LAK on r2SCAN geometries predicts that a Zn atom (neighbours O at 1.91, 1.92 and 1.98 Å; H at 1.75 Å; nearest metal Zn at 3.09 Å; 1.75 Å from the defect) at interstitial H (charge 0; as H on metal; nearest metals Zn at 1.7 Å, Zn at 1.8 Å, Ga at 3.1 Å, Zn at 3.4 Å and Ga at 3.6 Å) in a-InGaZnO$_4$ at a low density of 5.53 g/cm³ (remark: a learned potential made the glass; the structure isn't a minimum in HSE06; the isotropic part lacks core polarization; this form is never the stable one in HSE06) has a Fermi contact term a$_{iso}$ for ⁶⁷Zn of -25.6 MHz, a principal ⁶⁷Zn hyperfine coupling constant of smallest magnitude of -8.5 MHz, a principal ⁶⁷Zn hyperfine coupling constant of intermediate magnitude of -28.2 MHz and a zinc-67 principal hyperfine parameter A of largest magnitude of -40.1 MHz.